A surface O atom (bonded to Si, and to Si of the adsorbate; 0.5 Å below the adsorbate-free surface's top heavy atom; one of 2 alike) beside the adsorbed product of the step O-H* + O-Si(SiCl3)Cl2* → (O)2Si(SiCl3)Cl* + HCl (earlier: Si2Cl6 binds at O-H and loses Cl as HCl; SiCl3 = trichlorosilyl) on OH-terminated amorphous SiO2 (4.1 OH nm⁻²) (coverage 0.69 per nm²) was studied in r2SCAN on r2SCAN+rVV10 geometries (remark: one small patch, and a learned potential made the glass; the surface is metastable, as it has a lower form; the product may have lower forms), where its Bader charge of O (ground state) equals -1.61 e, its Bader charge of O (with the core hole, counting its charge) equals -0.91 e and its range of the initial-state O 1s shifts over the like atoms (highest less lowest) equals 0.10 eV.

The point defect Cu_i in m-HfO2 (charge -1) was studied in r2SCAN, where its Bader charge of O (mean over 2 atoms 2.8 Å from the defect's centre) equals -1.30 e, its Bader charge of O (one atom 2.9 Å from the defect's centre) equals -1.36 e, its Bader charge of Hf (one atom 3.0 Å from the defect's centre) equals 2.65 e, its Bader charge of O (one atom 3.0 Å from the defect's centre) equals -1.36 e, its Bader charge of O (one atom 3.2 Å from the defect's centre) equals -1.30 e and its Bader charge of O (one atom 4.3 Å from the defect's centre) equals -1.30 e.

The H_i-Zn_Al associate in α-Al2O3 (charge 0) was studied in r2SCAN, where its Bader charge of O (one atom 1.5 Å from the defect's centre) equals -1.54 e, its Bader charge of O (one atom 1.6 Å from the defect's centre) equals -1.58 e, its Bader charge of O (one atom 2.1 Å from the defect's centre) equals -1.58 e, its Bader charge of O (one atom 2.2 Å from the defect's centre) equals -1.64 e, its Bader charge of Al (one atom 2.5 Å from the defect's centre) equals 2.52 e and its Bader charge of O (one atom 2.5 Å from the defect's centre) equals -1.63 e.

The O_i-Mg_Zn associate in InGaZnO4 in P2/m (Ga and Zn ordered in rows, charge +2) was studied in r2SCAN, where its Bader charge of O (one atom 1.2 Å from the defect's centre) equals -0.17 e, its Bader charge of O (mean over 2 atoms 1.3 Å from the defect's centre) equals -0.71 e, its Bader charge of O (one atom 2.3 Å from the defect's centre) equals -1.37 e, its Bader charge of O (one atom 2.7 Å from the defect's centre) equals -1.37 e, its Bader charge of O (one atom 2.9 Å from the defect's centre) equals -1.36 e and its Bader charge of Ga (one atom 3.0 Å from the defect's centre) equals 1.93 e.